DFT results

Within WC, Be12Co (I4/mmm, No. 139) ((001) in-plane biaxial strain of -0.5%) is found to have a density of states N(E) averaged over approximately E_F ± 0.4 eV of 0.164 states/eV per atom, a strain-induced change in total energy of 0.510 meV/atom and a mean biaxial stress (tension positive) of -2.138 GPa.